First-principles data

O interstitial at the asymmetric Σ27 (1 -4 1)/(-11 -4 5) grain boundary in fcc Ir (35.4° misorientation), site ranked 2 of 123 from the most stable by a learned potential, 1.06 solute atoms per nm²
functional: r²SCAN
remark: the solute changed the boundary's structure
minimum O-Ir distance: 2.05 Å
Bader partial charge on the O solute: -0.89 e
Voronoi atomic volume at the oxygen solute: 14.0 Å^3